Computed values

We ran r2SCAN+rVV10//rev-vdW-DF2 on the formation of 2 H* from H2* on Rh(211) carrying 2.2 EtCp groups/nm² (in-plane cell area 1.78 nm²) (remark: the same calculation in rev-vdW-DF2 missed its lab check on clean surfaces' barriers; the layer rearranges into a higher form than its reference, and a lower one may exist; the search may have missed a lower arrangement of the layer; the slab's lower magnetic state isn't used; the top lies below the separated reactants or products) and found that its E_TS − E(separately adsorbed products) is 1.00 eV and its saddle-point energy with respect to the gaseous reactant is -0.20 eV. When an ordered alloy with nitrogen at a site fraction x = 1/16 on the silicon sublattice of Si (space group Fd-3m) (charge-neutral Si15N cell with R3m symmetry, sheared on the (111) plane in the [11-2] direction, remaining stresses relaxed to zero) is calculated with PBEsol (remark: not checked against measurements; the structure may change to another form before the highest stress; the cell distorts with no load, and only one orientation of that was followed; earlier instabilities weren't tested), the engineering shear strain γ_m corresponding to the stress maximum is 29.3 % and the relative change in theoretical shear strength compared with the undoped material is -41.3 %. We ran rev-vdW-DF2 on SiH3SiHSiH3 adsorbed on Si-terminated C54-TiSi2(111) precovered with 10.3 CH3 per nm² (1.36 nm² cell) (remark: the surface itself rearranges; the layer has a lower arrangement that the search missed; may include a further rebuilding of the surface) and found that its q_Bader(ads) is -0.32 e, its adsorption-induced work function shift Δφ is 0.97 eV and its harmonic ν_max of the adsorbate is 2123 cm⁻¹. We ran LDA on perovskite BaTiO3 with 1 In_Ti and 1 Ta_Ti substitutions in 8 formula units (minimum-energy arrangement among those tried, cell and ions relaxed to zero stress, Cm, pseudocubic directions a ≤ b ≤ c, single-domain state, fixed cell, 0 K) (remark: the same calculation in r2SCAN+rVV10 missed its lab check; the cell is polar, so this may be a frozen ferroelectric's response) and found that its minimum eigenvalue of the total (electronic + ionic) dielectric tensor is 31.7, its middle eigenvalue of ε_static is 71.9 and its maximum static dielectric eigenvalue ε_max is 80.7. We ran transition-state theory with Eckart tunneling on ωB97M-V//ωB97X-D3(BJ) on the gas-phase abstraction Ti(CH3CH(CH3)O)4 + H → Ti(CH3CH(CH3)O)3(CH3C(CH3)O) + H2 (remark: not checked against measurements) and found that its log10 of the per-collision reaction probability at 100 °C in the high-pressure limit is -3.7, its log10 of the per-collision reaction probability at 200 °C in the high-pressure limit is -3.4, its log10 of the per-collision reaction probability at 300 °C in the high-pressure limit is -3.1 and its log10 of the per-collision reaction probability at 400 °C in the high-pressure limit is -3.0. We ran TASK on r2SCAN geometries on heavily Mg-doped 4H-SiC (P6_3mc) with 2.78% substitution on the Si sublattice (1.3×10²¹ cm⁻³) (neutral dopant in a periodic supercell, quasi-cubic site with 4 C neighbors, undoped r2SCAN lattice parameters, 3m site symmetry, without SOC) (remark: not checked against measurements; another form is close in energy, and other methods may prefer it; one dopant per cell can't show mixed charge states) and found that its number of free charge carriers in the host bands per impurity atom is 0.00. We ran optB88-vdW on rev-vdW-DF2 geometries on an ordered monolayer of the carboxylic acid C12H24O3 (R-COOH → RCOO* + H*, R = 11-hydroxyundecyl, H* on a surface anion) on bare rutile TiO2(110) (5.23 molecules per nm², 2 per cell) (remark: this kind of calculation missed its lab check; sensitive to the slab's thickness; such changes were mostly too negative; not every molecule is bonded to the surface; protons moved, so the layer isn't quite the equation's product) and found that its work function change upon coating (vacuum level shift, no band bending) is -2.51 eV. We ran r2SCAN+rVV10 on ZrO2 (polar orthorhombic, No. 29) doped with Al on 6.25% of cation sites and Cl on 3.12% of anion sites (0 GPa, one Zr30Al2O62Cl2 quasirandom supercell, spatially uniform +P to −P switching, cross-plane oxygen motion through Pbcm) (remark: this method missed its lab check; real films switch at far lower fields) and found that its intrinsic coercive field for forward switching, from the steepest slope of the energy path is 16.4 MV/cm and its backward-switching intrinsic E_c, from the steepest gradient of the energy–polarization path is 16.4 MV/cm. When an N atom (bonded to 2 C and Si) of intact adsorbed SiH(NMe2)3 on OH-terminated m-ZrO2(-111) (4.5 bridging OH nm⁻²) (surface coverage 0.75 nm⁻²) is calculated with HSE06 ΔSCF on r2SCAN+rVV10 geometries (remark: not checked against measurements; a bond of the surface opens), the ΔBE(N 1s) vs. N bonded to 2 C and Si in SiH(NMe2)3(g) is 0.07 eV. We ran HSE06 on interstitial fluorine adjacent to magnesium incorporated on the silicon sublattice in 4H-SiC (space group P6_3mc) (most stable configuration of each charge state) (remark: not checked against measurements) and found that its defect level E(0/-1) − E_v, hydrostatic strain with ΔV/V₀ = -1.5% is 1.172 eV, its defect level E(0/-1) − E_v, hydrostatic strain with ΔV/V₀ = +1.5% is 1.142 eV, its CTL (0/-1) referenced to the valence band edge, +2% in-plane biaxial strain on (001) is 1.074 eV, its thermodynamic transition level (0/-1) relative to the valence band maximum, uniaxial stress along [100] giving -1% strain, energetically preferred orientation is 1.102 eV and its thermodynamic transition level (0/-1) relative to the valence band maximum, uniaxial stress along [100] giving +1% strain, energetically preferred orientation is 1.140 eV. We ran a mean-field microkinetic model on rev-vdW-DF2 (worse than guessing on published processes) on thermal ALD of NiAl on Al-terminated NiAl(100) from Ni(iPr-amd)2, then AlH3(N(CH3)3) (doses: 10 Pa for 2 s then 100 Pa for 10 s, with 5 s purges, iPr-amd: N,N'-diisopropylacetamidinate) (remark: this model missed its lab check; the model has no sink for the precursor's carbon, so any that stays limits growth; the cycles deposit an excess of the co-reactant's metal, with solid AlN favoured) and found that its net per-cycle Al growth at 300 °C is 1.1e+07 atoms/nm² and its net per-cycle Ni growth at 300 °C is 0.017 atoms/nm². We ran PBEsol on the band of the Si-O stretch of OH bonded to Si (the higher in wavenumber of 2 such; one mode per cell) at the reacting site after the step O-Ru(C5H5)(CO)2* + H2O → O-Ru(OH)(CO)2* + CpH (earlier: RuCpEt(CO)2 binds at O-H and loses Et as C2H6) on α-cristobalite SiO2(101) with 4.9 single silanols per nm² (1.6 nm² cell) (remark: not checked against measurements; the product may have lower forms) and found that its integrated IR absorption intensity per cell, polarised along the surface normal is 36 km/mol.